{"compound": "O-site Cl dopant in low-density a-InGaZnO4 (5.24 g/cc)", "system": "charge +1, as a chloride ion, with Cl bonded to Ga at 2.30 Å, Ga at 2.34 Å", "method": "DFT-r2SCAN", "remark": "a learned potential made the glass", "highest harmonic vibrational frequency of the defect atoms (host fixed) [cm-1]": 288, "net Bader charge of that chlorine atom [e]": -0.63}